Simulation summary

Calculations on a Zn atom (bonded to 4 O at 1.92 to 2.07 Å) (the 2nd highest in coupling of 3 such) in amorphous In-Ga-Zn-O (In:Ga:Zn = 2:1:3) (melt-quench model no. 2, without defects) with r²SCAN with semicore states (remark: such values missed their lab check; a learned potential made the glass) yield a quadrupole coupling C_Q of ⁶⁷Zn of 20.2 MHz.

With LAK on r²SCAN geometries, we obtain for β-Ga2O3:Ta (C2/m) with [Ta] = 1.6×10²¹ cm⁻³ (4.17% of the Ga sites) (neutral dopant in a periodic supercell, site coordinated by 6 O, undoped r2SCAN lattice parameters, without SOC) (remark: not checked against measurements) a Fermi level above the conduction band edge of 1.361 eV.

Calculations on gaseous AsO2Br (name: bromodioxoarsenic) with ωB97X-D3(BJ) yield a As-O distance (center to ligand) of 1.597 Å, a As-Br distance of 2.257 Å, a Br-As-O angle of 113 degrees and a O-As-O angle of 134 degrees.

Calculations on an O atom (bonded to 1 In, 2 Ga and 1 Zn; 2.95 Å from the defect) at interstitial H (charge +1; as a hydroxyl; nearest metals Ga at 2.4 Å, Zn at 2.4 Å, Zn at 2.5 Å, Zn at 2.8 Å and Ga at 2.9 Å) in amorphous form of InGaZnO4 with HSE06 on r²SCAN geometries (remark: such values missed their lab check; a learned potential made the glass) yield a quadrupole coupling C_Q of ¹⁷O of 2.55 MHz.

Calculations on H2 on clean TiN(100) (molecular adsorbate, areal density 0.86 nm⁻²) with rev-vdW-DF2 (remark: the same calculation in r2SCAN+rVV10 missed its lab check) yield an adsorption energy (negative if bound) of -0.12 eV.

Calculations on nickel-on-aluminum-site plus aluminum monovacancy pair in orthorhombic Al3Ni [Pnma] with r2SCAN (remark: not checked against measurements; its lowest form is Ni vacancy plus 2 × Ni on Al's site; a lower path may exist) yield a migration volume (along b) of 5.7 Å³, a Vineyard attempt frequency (along b) of 9.8 THz and a magnitude of the saddle's imaginary frequency (along b) of 3.4 THz.

With PBEsol ΔSCF on r²SCAN+rVV10 geometries, we obtain for a Br atom (bonded to Hf; one of 4 alike) of intact adsorbed HfBr4 on a-Si3N4 with 4.3 NH2/nm² and 4.3 NH/nm² (areal coverage of 0.86 per square nanometer) (remark: its lab check passed, but had no case like this; one small patch, and a learned potential made the glass; the surface is metastable, as it has a lower form; at best metastable, as a reacted form is lower) a core-level Br 3d5/2 binding energy (from the vacuum level of the adsorbate-free surface, calibrated to one measured line) of 72.70 eV.

With RPBE//r²SCAN+rVV10, we obtain for the reaction 2 C6H5S* → (C6H5S)2 at a full inhibitor layer of benzenethiol (bound by PhSH → C6H5S* + ½ H2; 5.4 per nm²) on clean (111) surface of copper (slab cell with a surface area of 1.48 nm²) (remark: r2SCAN+rVV10 missed its lab check on layers' densities and losses; from a constrained structure, not a true saddle) an activation barrier of 1.44 eV.

Calculations on SiN(CH3)2 adsorbed on the Si-terminated TaSi2(10-12) surface with rev-vdW-DF2 yield a net Bader charge on the adsorbate of -0.10 e, a work function change on adsorption (one adsorbate per 1.53 nm²) of -0.49 eV and a highest harmonic wavenumber of the adsorbate of 3013 cm-1.

With r²SCAN+rVV10, we obtain for the etch step *PtCl + *Cl → PtCl2(g) (the Pt is an adatom, and takes Cl from the terrace) on Pt(111) with 0.9 Cl/nm² on the terrace (A = 1.07 nm² per surface cell) (remark: not checked against measurements; its electronic state is in doubt; the open-shell product is less sure; the saddle may be that of another motion) an overall barrier (largest rise from any state to a later one, desorption included) of 3.54 eV.

Calculations on CoCp(CO)2 adsorbed on fluorinated α-Al2O3(0001), with 15.3 bridging F per nm² (coverage 0.73 per nm², intact) with r²SCAN+rVV10 yield a shortest nonbonded distance from adsorbate H to surface F of 2.52 Å, a largest change in Co-C bond length on adsorption of 0.024 Å and a largest change in C-C bond length on adsorption of 0.013 Å.

Calculations on a shorted capacitor of polar (Pca21) Hf0.5Zr0.5O2 (001) between RuAl(110) electrodes (8 cation planes thick, ordered alloy, CsCl-type RuAl strained to fit the film, abrupt single-domain model, polarization counted from cubic fluorite, polarized from bottom to top, with one O moved from the film's outermost layer into the electrode at the bottom interface, one per 79 Å², neutral cell) with r²SCAN+rVV10 (remark: not checked against measurements; an unfinished lab check has two electrodes in the wrong order) yield an energy to move that O into the electrode of 2.26 eV.